Simulation summary

* loss of one B atom from B(AsH3) to give AsH3 in the gas phase: r²SCAN-D4//ωB97X-D3(BJ) (remark: not checked against measurements) bond dissociation energy at 0 K 0.48 eV
* amorphous In-Ga-Zn oxide (In:Ga:Zn = 1:3:2), O atom (bonded to 1 In, 1 Ga and 1 Zn; 2.50 Å from the defect) at interstitial H (charge -1; as H on metal; nearest metals In at 1.8 Å, Zn at 2.0 Å, In at 2.8 Å, Ga at 2.9 Å and Zn at 3.2 Å): HSE06 on r²SCAN geometries (remark: such values missed their lab check; a learned potential made the glass; usually not the lowest form at this charge) quadrupole coupling C_Q of ¹⁷O 5.75 MHz
* amorphous In-Ga-O with In:Ga = 1:1, O atom (bonded to 3 Ga; 2.93 Å from the defect) at an O vacancy (charge +2; the missing O was bonded to 1 In and 2 Ga; nearest metals Ga at 2.3 Å, Ga at 2.3 Å, Ga at 2.6 Å, Ga at 2.8 Å and In at 3.1 Å): r2SCAN (remark: such values missed their lab check; a learned potential made the glass) quadrupole coupling C_Q of ¹⁷O 6.54 MHz, field-gradient asymmetry η 0.28
* La-doped wurtzite Al0.67Sc0.33N with La on 16.7% of cation sites, (0001) growth plane, +1% biaxial strain, one quasi-random Al24Sc16La8N48 simulation cell, free of domain walls: r2SCAN (remark: the same calculation in r2SCAN+rVV10 missed its lab check) piezoelectric constant d33,f of a clamped film (along its normal) 11.63 pm/V